Calculated properties

[DFT (PBE)] PtNiSi2 (P4mm), (110) surface, 4.6 Å film: DOS within ~0.2 eV of E_F = 0.240 states/eV per atom
[r2SCAN meta-GGA] delta-NbNi3, (100) surface plane, d_slab = 4.2 Å: DOS within ~0.2 eV of E_F = 0.873 states/eV per atom
[DFT (PBEsol)] HfMoN2 (P-6m2, hexagonal): DOS within ~0.2 eV of E_F = 0.277 states/eV per atom, average Fermi velocity = 2.505 10⁵ m/s, shear modulus (VRH average) = 196.4 GPa, E_Hill = 487.8 GPa, C11 = 551.9 GPa, C12 = 184.3 GPa
[RPBE] K (Im-3m, cubic), (111) surface plane, d_slab = 10.6 Å: DOS within ~0.2 eV of E_F = 0.982 states/eV per atom
[DFT (PBE)] CaBi2 (Cmcm, orthorhombic): DOS within ~0.2 eV of E_F = 0.375 states/eV per atom
[DFT-LDA] FeNiB2 (Pmc21), (010) surface, 3.9 Å film (remark: doubtful): DOS within ~0.2 eV of E_F = 1.129 states/eV per atom
[optB88-vdW] LaYC2I2 (Cm, monoclinic), 2D slab, layer number N = 1: DOS within ~0.2 eV of E_F = 0.270 states/eV per atom
[DFT (PBE)] YbBiSb (Amm2, orthorhombic) (remark: doubtful): DOS within ~0.2 eV of E_F = 0.744 states/eV per atom
[r2SCAN meta-GGA] Ta2WSi6 (C222), (001) surface, 19.6 Å film: DOS within ~0.2 eV of E_F = 0.460 states/eV per atom
[DFT (PBE)] PdAuSn2 (P-3m1, trigonal), (11-20) surface plane, d_slab = 8.3 Å (remark: doubtful): DOS within ~0.2 eV of E_F = 0.499 states/eV per atom
[revPBE+D3(BJ)] Cu2SeTe (Pmm2), sheet, 1 layer (remark: doubtful): DOS within ~0.2 eV of E_F = 0.373 states/eV per atom
[DFT-LDA] SrPd2Ge2 (I4/mmm, tetragonal): DOS within ~0.2 eV of E_F = 0.560 states/eV per atom
[DFT (PBE)] In, (111) film, about 8 Å thick, with Ti for the outermost In (remark: doubtful): DOS within ~0.2 eV of E_F = 1.240 states/eV per atom
[DFT-LDA] CsCl-type RuAl, (110) surface plane, d_slab = 6.3 Å: DOS within ~0.2 eV of E_F = 0.902 states/eV per atom
[DFT (PBEsol)] CoNiSi2 (Pmc21, orthorhombic), (010) surface plane, d_slab = 11.6 Å: DOS within ~0.2 eV of E_F = 0.504 states/eV per atom
[DFT (PBEsol)] AuGa (Pnma, orthorhombic), (010) surface plane, d_slab = 7.5 Å (remark: doubtful): DOS within ~0.2 eV of E_F = 0.395 states/eV per atom
[DFT-LDA] CaF2-type CoSi2, (111) surface plane, d_slab = 12.4 Å: DOS within ~0.2 eV of E_F = 0.534 states/eV per atom
[DFT (PBEsol)] MnP-type PdSi, (001) surface plane, d_slab = 12.2 Å: DOS within ~0.2 eV of E_F = 0.400 states/eV per atom
[DFT-LDA] VSn3S8 (P-3m1), sheet, 2 layers (remark: doubtful: the cells may differ in a second way, such as a distortion that only some of them made, so their differences needn't come from the stated change): DOS within ~0.2 eV of E_F = 0.291 states/eV per atom, spin polarization P close to the Fermi level = 66.14 %, highest spin magnetic moment among all atomic sites = 0.959 μ_B
[DFT (PBEsol)] CeCu2SiGe (I4mm, tetragonal), (100) surface plane, d_slab = 4.1 Å: DOS within ~0.2 eV of E_F = 1.880 states/eV per atom, spin polarization P close to the Fermi level = 78.57 %, highest spin magnetic moment among all atomic sites = 0.768 μ_B
[r2SCAN+rVV10] Ni2Cu3 (C2/m, monoclinic): DOS within ~0.2 eV of E_F = 0.749 states/eV per atom
[DFT (PBE)] AgPb, film with its surfaces parallel to the (110) planes, thickness ~13 Å, Li replacing the outermost Ag atoms: DOS within ~0.2 eV of E_F = 0.346 states/eV per atom
[DFT-LDA] ordered FeSe0.5Te0.5 (Pmmn, orthorhombic): DOS within ~0.2 eV of E_F = 0.995 states/eV per atom, spin polarization P close to the Fermi level = -11.85 %, highest spin magnetic moment among all atomic sites = 1.367 μ_B
[rev-vdW-DF2] CdFeCl4 (C2/m, monoclinic): DOS within ~0.2 eV of E_F = 0.656 states/eV per atom, spin polarization P close to the Fermi level = -100 %, highest spin magnetic moment among all atomic sites = 3.506 μ_B
[DFT (PBE)] ordered Ga0.25Al0.75As (P-3m1, trigonal), (11-20) surface plane, d_slab = 9.3 Å: DOS within ~0.2 eV of E_F = 0.341 states/eV per atom
[DFT (PBE)] CrN (P-6m2, hexagonal): DOS within ~0.2 eV of E_F = 0.710 states/eV per atom, average Fermi velocity = 3.285 10⁵ m/s
[PBE+D3(BJ)] Au3In (I4/mmm), (100) surface, 6.2 Å film (remark: doubtful): DOS within ~0.2 eV of E_F = 0.335 states/eV per atom
[DFT (PBEsol)] MnTiAsSb (P3m1, trigonal): DOS within ~0.2 eV of E_F = 0.686 states/eV per atom, average Fermi velocity = 3.202 10⁵ m/s, spin polarization P close to the Fermi level = 9.89 %, highest spin magnetic moment among all atomic sites = 3.114 μ_B
[DFT (PBEsol)] CoB (Pnma, orthorhombic) (remark: doubtful): DOS within ~0.2 eV of E_F = 0.173 states/eV per atom
[DFT (PBE)] CoGa, film with its surfaces parallel to the (110) planes, thickness ~12 Å, Hf replacing the outermost Ga atoms: DOS within ~0.2 eV of E_F = 0.644 states/eV per atom, spin polarization P close to the Fermi level = -3.15 %
[DFT (PBEsol)] NiAl2 (Immm, orthorhombic), (001) surface plane, d_slab = 4.0 Å: DOS within ~0.2 eV of E_F = 0.760 states/eV per atom
[r2SCAN meta-GGA] Ti, film with its surfaces parallel to the (10-10) planes, film thickness ~13 Å: DOS within ~0.2 eV of E_F = 1.101 states/eV per atom